Calculated properties

compound, space group, system, measured, functional, remark, result
MnBr2, C2/m, -, "MnBr2 (CdI2 type, P-3m1): ordered moment 5 μB (for Mn)", TPSSh, -, maximum local spin moment 4.518 μ_B
GdCdAsO, P4/nmm, "-2.4% biaxial strain parallel to (001), zero out-of-plane strain", -, DFT-PBEsol, -, maximum local spin moment 6.762 μ_B; E(ε) − E(0) 15.30 meV per atom; mean in-plane normal stress in the tension-positive convention -5.655 GPa
CaTiBr5, C2/c, -, -, r²SCAN+D3(BJ), -, maximum local spin moment 0.911 μ_B
UWB4, Cmmm, +3% biaxial strain in the (001) plane, -, DFT-PBEsol, doubtful, maximum local spin moment 0.222 μ_B
FeCo2Te4, C2/m, -, -, hybrid DFT (HSE06), -, maximum local spin moment 2.073 μ_B
K2NiPbO4, P2/m, alternating spin-up and spin-down (010) planes, -, hybrid DFT (HSE06), -, maximum local spin moment 1.750 μ_B
H2CoO2, -, "2D sheet, FM configuration", -, hybrid DFT (HSE06), -, maximum local spin moment 2.715 μ_B
Sr3Ru2FeO9, Cmcm, -, -, DFT (r2SCAN), -, maximum local spin moment 3.970 μ_B
MnGeO3, Cmcm, -, "MnGeO3 (orthorhombic, Pbca): ordered moment 4.37 μB (for Mn, 1.1 K, Mn I site)", DFT-PBEsol, not the ground state, maximum local spin moment 4.447 μ_B
Sr2NiTeO6, Immm, FM configuration, -, DFT (r2SCAN), -, maximum local spin moment 1.703 μ_B
RbCrVCl6, P-31c, "+1.5% biaxial strain parallel to (0001), zero out-of-plane strain", -, r²SCANh, -, maximum local spin moment 3.051 μ_B
BaFeCoP2O8, R3, -, -, OFR2, -, maximum local spin moment 3.723 μ_B
SrCu3Ge4O12, Im-3, (001) in-plane biaxial strain of -1%, -, DFT-PBEsol, -, maximum local spin moment 0.611 μ_B; E(ε) − E(0) 3.093 meV per atom; mean in-plane normal stress in the tension-positive convention -4.642 GPa
Y3VO6, R3, -, -, hybrid DFT (HSE06), -, maximum local spin moment 1.868 μ_B
UCuAs2, P4/nmm, (001) in-plane biaxial strain of +0.5%, -, hybrid DFT (HSE06), "doubtful: differences from other cells or methods may come from unequal k-meshes, smearings or other settings", maximum local spin moment 2.016 μ_B
SnReS2Se2, C2/m, -, -, mBEEF, "doubtful: differences from other cells or methods may come from unequal k-meshes, smearings or other settings", maximum local spin moment 2.096 μ_B